tetragonal P42/nmc ZrO2 with Sb substituting 12.5% of the cation sites and charge-compensating vacancies on 3.12% of the O sites, unstressed, disorder represented by a single Zr28Sb4O62 quasirandom cell | HSE06 on r2SCAN+rVV10 geometries (remark: the same calculation in r2SCAN+rVV10 missed its lab check; the tetragonal cell is distorted, and is tetragonal only on average) | relative energy (polar Pca2_1 phase = 0): -21.1 meV per formula unit
(Al,Ge):HfO2, tetragonal P42/nmc, 12.5% Al plus 6.25% Ge cation-site substitution with compensating vacancies on 3.12% of O sites, unstressed, disorder represented by a single Hf26Al4Ge2O62 quasirandom cell | r2SCAN+rVV10 (remark: this method missed its lab check; the polar phase is strongly distorted; the tetragonal cell is distorted, and is tetragonal only on average) | relative energy (polar Pca2_1 phase = 0): -77.3 meV per formula unit
(La, Ce)-codoped ZrO2 in the antipolar Pbca structure (12.5% and 6.25% cation substitution, respectively, with compensating vacancies at 3.12% of O sites), unstressed, disorder represented by a single Zr26La4Ce2O62 quasirandom cell | r2SCAN (remark: not checked against measurements; the polar phase is strongly distorted; the antipolar phase is strongly distorted) | relative energy (polar Pca2_1 phase = 0): 7.2 meV per formula unit
monoclinic (P21/c) ZrO2 with Co on 6.25% of the cation sites and compensating vacancies on 3.12% of the O sites, stress-free, one quasi-random Zr30Co2O62 cell | PBEsol (remark: not checked against measurements) | relative energy (polar Pca2_1 phase = 0): -56.3 meV per formula unit
tetragonal (P42/nmc) Hf0.5Zr0.5O2 with Lu on 12.5% of the cation sites and Nb on 12.5% of the cation sites, stress-free, one quasi-random Hf12Zr12Lu4Nb4O64 cell | r2SCAN+rVV10 (remark: this method missed its lab check) | relative energy (polar Pca2_1 phase = 0): 8.7 meV per formula unit
Hf0.5Zr0.5O2 in the monoclinic P21/c phase with cation-site fractions of 12.5% La and 6.25% Ge and a compensating O-site vacancy fraction of 3.12%, unstressed, disorder represented by a single Hf13Zr13La4Ge2O62 quasirandom cell | HSE06 on r2SCAN+rVV10 geometries (remark: not checked against measurements) | relative energy (polar Pca2_1 phase = 0): 3.3 meV per formula unit
antipolar orthorhombic (Pbca) ZrO2 with Ga on 12.5% of the cation sites and compensating vacancies on 3.12% of the O sites, stress-free, one quasi-random Zr28Ga4O62 cell | LDA (remark: not checked against measurements; the polar phase is strongly distorted) | relative energy (polar Pca2_1 phase = 0): 23.0 meV per formula unit
monoclinic (P21/c) ZrO2 with In on 3.12% of the cation sites and Ta on 3.12% of the cation sites, stress-free, one quasi-random Zr30InTaO64 cell | HSE06 on r2SCAN+rVV10 geometries (remark: not checked against measurements) | relative energy (polar Pca2_1 phase = 0): -59.2 meV per formula unit
HfO2 (Pbcn, SG 60) with manganese at 3.12% of cation sites, charge neutrality being kept by oxygen vacancies at 1.56% of oxygen sites, unstressed, disorder represented by a single Hf31MnO63 quasirandom cell | PBEsol (remark: not checked against measurements) | relative energy (polar Pca2_1 phase = 0): 75.2 meV per formula unit
monoclinic (P21/c) ZrO2 with In on 6.25% of the cation sites and Ta on 6.25% of the cation sites, stress-free, one quasi-random Zr28In2Ta2O64 cell | LDA (remark: not checked against measurements) | relative energy (polar Pca2_1 phase = 0): -32.8 meV per formula unit
antipolar o-HfO2 (Pbca) with 9.38% Zn cation substitution compensated by 4.69% vacancies on the O sublattice, unstressed, disorder represented by a single Hf29Zn3O61 quasirandom cell | HSE06 on r2SCAN+rVV10 geometries (remark: not checked against measurements) | relative energy (polar Pca2_1 phase = 0): -7.9 meV per formula unit
Hf0.5Zr0.5O2 with the monoclinic P21/c structure and 9.38% cationic substitution by Ce, unstressed, disorder represented by a single Zr15Hf14Ce3O64 quasirandom cell | HSE06 on r2SCAN+rVV10 geometries (remark: not checked against measurements) | relative energy (polar Pca2_1 phase = 0): -46.7 meV per formula unit
Ta/N co-substituted tetragonal HfO2 of space group P42/nmc, with Ta on 3.12% of cation sites and N on 1.56% of anion sites, unstressed, disorder represented by a single Hf31TaO63N quasirandom cell | PBEsol (remark: the same calculation in r2SCAN+rVV10 missed its lab check; the tetragonal cell is distorted, and is tetragonal only on average) | relative energy (polar Pca2_1 phase = 0): 70.5 meV per formula unit
ZrO2 in the monoclinic P21/c phase with cation-site fractions of 3.12% Gd and 3.12% Sc and a compensating O-site vacancy fraction of 1.56%, unstressed, disorder represented by a single Zr30GdScO63 quasirandom cell | r2SCAN (remark: not checked against measurements) | relative energy (polar Pca2_1 phase = 0): -44.7 meV per formula unit
(Al,Y):ZrO2, tetragonal P42/nmc, 3.12% Al plus 3.12% Y cation-site substitution with compensating vacancies on 1.56% of O sites, unstressed, disorder represented by a single Zr30AlYO63 quasirandom cell | PBEsol (remark: the same calculation in r2SCAN+rVV10 missed its lab check) | relative energy (polar Pca2_1 phase = 0): -6.1 meV per formula unit
antipolar Pbca phase of ZrO2 with La and Nb substituted on 6.25% and 6.25% of the cation sites, respectively, unstressed, disorder represented by a single Zr28La2Nb2O64 quasirandom cell | HSE06 on r2SCAN+rVV10 geometries (remark: not checked against measurements) | relative energy (polar Pca2_1 phase = 0): -4.8 meV per formula unit
antipolar orthorhombic (Pbca) HfO2 with Ce on 6.25% of the cation sites, with the dopants filling adjacent cation planes in turn, normal to the polar phase's c axis, no external stress, supercell composition Hf30Ce2O64 | LDA (remark: not checked against measurements) | relative energy (polar Pca2_1 phase = 0): -15.4 meV per formula unit
Y-doped tetragonal ZrO2 (P42/nmc, 6.25% cation substitution, 1.56% of O sites vacant for charge compensation) with dopants sequentially filling adjacent cation planes perpendicular to the b axis of the polar phase, no external stress, supercell composition Zr30Y2O63 | r2SCAN (remark: the same calculation in r2SCAN+rVV10 missed its lab check) | relative energy (polar Pca2_1 phase = 0): 9.9 meV per formula unit
aluminum- and tantalum-codoped Hf0.5Zr0.5O2, space group Pbcn (No. 60), cation-site fractions 3.12% Al and 3.12% Ta, unstressed, disorder represented by a single Hf15Zr15AlTaO64 quasirandom cell | PBEsol (remark: not checked against measurements) | relative energy (polar Pca2_1 phase = 0): 60.9 meV per formula unit
tetragonal (P42/nmc) ZrO2 with Al on 3.12% of the cation sites, Ga on 3.12% of the cation sites and compensating vacancies on 1.56% of the O sites, stress-free, one quasi-random Zr30AlGaO63 cell | r2SCAN (remark: the same calculation in r2SCAN+rVV10 missed its lab check) | relative energy (polar Pca2_1 phase = 0): -2.3 meV per formula unit
Hf0.5Zr0.5O2 in the monoclinic P21/c phase, Y substituting on 6.25% of cation sites and F on 3.12% of anion sites, unstressed, disorder represented by a single Hf15Zr15Y2O62F2 quasirandom cell | r2SCAN (remark: not checked against measurements) | relative energy (polar Pca2_1 phase = 0): -47.0 meV per formula unit
(Y,Ga):ZrO2, tetragonal P42/nmc, 3.12% Y plus 3.12% Ga cation-site substitution with compensating vacancies on 1.56% of O sites, unstressed, disorder represented by a single Zr30YGaO63 quasirandom cell | HSE06 on r2SCAN+rVV10 geometries (remark: the same calculation in r2SCAN+rVV10 missed its lab check) | relative energy (polar Pca2_1 phase = 0): -0.3 meV per formula unit
HfO2, tetragonal, S.G. P42/nmc, 75% of cation sites occupied by Zr, unstressed, disorder represented by a single Zr24Hf8O64 quasirandom cell | PBEsol (remark: the same calculation in r2SCAN+rVV10 missed its lab check) | relative energy (polar Pca2_1 phase = 0): 38.2 meV per formula unit
tetragonal (P42/nmc) Hf0.5Zr0.5O2 doped with Sc on 6.25% of the cation sites, with compensating vacancies on 1.56% and uncompensated vacancies on 1.56% of the O sites, unstressed, disorder represented by a single Hf15Zr15Sc2O62 quasirandom cell | HSE06 on r2SCAN+rVV10 geometries (remark: the same calculation in r2SCAN+rVV10 missed its lab check) | relative energy (polar Pca2_1 phase = 0): 27.5 meV per formula unit